When LuYGa2O6 [P4/mmm, no. 123] is calculated with PBE, the mh* (harmonic average over directions) is 0.797 m₀.
We ran PBEsol on barium manganate(V) (Ba3Mn2O8) [R-3m, no. 166] ([0001] axis strained uniaxially by +1%) (remark: doubtful) and found that its mh* (harmonic average over directions) is 4.672 m₀.
We ran r²SCAN on SnGe4Si7 [Cm, no. 8] ([010] axis strained uniaxially by +1.5%) and found that its mh* (harmonic average over directions) is 0.165 m₀, its strain energy per atom is 2.255 meV per atom and its uniaxial tensile stress (negative in compression) is 2.168 GPa.
We ran PBEsol on calcite-type scandium borate [R-3c, no. 167] (shear strain of +1.2% between the [0001] and [1-100] directions) (remark: doubtful) and found that its mh* (harmonic average over directions) is 1.634 m₀.
When NaCuBr2 [R-3m, no. 166] is calculated with r²SCAN (remark: doubtful), the mh* (harmonic average over directions) is 1.796 m₀.
When AgMg2GaSe4 [Pmn2_1, no. 31] is calculated with r²SCAN, the mh* (harmonic average over directions) is 0.640 m₀.
We ran LDA on Cs4Cr2S5 [Cm] (remark: doubtful) and found that its mh* (harmonic average over directions) is 3.972 m₀.
When Cd2Cl3Br [P3m1] is calculated with PBE+D4, the mh* (harmonic average over directions) is 1.081 m₀.
We ran PBE+D3(BJ) on GaAl3As3Sb [Cm, no. 8] (shear strain of +4.5% between the [001] and [010] directions) and found that its mh* (harmonic average over directions) is 0.188 m₀.
When GeSiO4 [Pc, no. 7] (uniaxial [010] strain of +1.5%, laterally clamped) is calculated with PBEsol, the mh* (harmonic average over directions) is 2.595 m₀, the strain energy per atom is 0.352 meV per atom and the uniaxial tensile stress (negative in compression) is 0.625 GPa.
We ran r²SCAN on cadmium diphosphide (CdP2) [P2_1/c, no. 14] and found that its mh* (harmonic average over directions) is 0.368 m₀.
When BST50 (BaSrTi2O6) [I4mm, no. 107] ([100] axis strained uniaxially by +4.5%) is calculated with GLLB-SC, the mh* (harmonic average over directions) is 1.379 m₀.
When CsCu2Cl3 [Cmcm, no. 63] ((001)-plane biaxial strain: +4.5%) is calculated with r²SCAN (remark: doubtful), the mh* (harmonic average over directions) is 4.139 m₀.
When AlB3N2P2 [R3m, no. 160] (under 9 GPa pressure) is calculated with LAK, the mh* (harmonic average over directions) is 0.382 m₀.
We ran PBE on MgZnAl4O8 [F-43m, no. 216] (remark: doubtful) and found that its mh* (harmonic average over directions) is 1.081 m₀.
We ran PBEsol on GeSi3 [P3m1] (remark: doubtful: the gap is so narrow that the bands may be inverted) and found that its mh* (harmonic average over directions) is 0.203 m₀.
When MgZn2O3 [Cm, no. 8] is calculated with LDA, the mh* (harmonic average over directions) is 0.763 m₀.
We ran r²SCAN on GeSi2 [P3m1, no. 156] ([0001] axis strained uniaxially by +1%) and found that its mh* (harmonic average over directions) is 0.177 m₀, its strain energy per atom is 1.175 meV per atom and its uniaxial tensile stress (negative in compression) is 1.800 GPa.
Experiment gives unstrained SiC (α, P63mc) a hole mass of 1 m_e (weighted average). When 24R-silicon carbide (shear strain of +2.4% between the [0001] and [1-100] directions) is calculated with GFN1-xTB (tight binding), the mh* (harmonic average over directions) is 0.942 m₀.
We ran optB88-vdW on potassium hexafluoroplatinate(IV) (K2PtF6) [P-3m1, no. 164] (remark: doubtful) and found that its mh* (harmonic average over directions) is 5.138 m₀.
When Sb4S3Se3 [Pm] (+1% uniaxial strain along [010]) is calculated with PBE+D3(BJ), the mh* (harmonic average over directions) is 0.489 m₀, the strain energy per atom is 0.524 meV per atom and the uniaxial tensile stress (negative in compression) is 0.689 GPa.
We ran PBE on CdZnSe2 [P-4m2, no. 115] and found that its mh* (harmonic average over directions) is 0.163 m₀.
We ran PBE on MgZnSSe [P3m1, no. 156] ((0001)-plane biaxial strain: +1%) and found that its mh* (harmonic average over directions) is 0.461 m₀, its strain energy per atom is 1.363 meV per atom and its average in-plane stress (tensile positive) is 1.013 GPa.
We ran revPBE on Cd3InAlO6 [R3m, no. 160] (in the Zn3InAlO6 lattice) and found that its mh* (harmonic average over directions) is 1.242 m₀.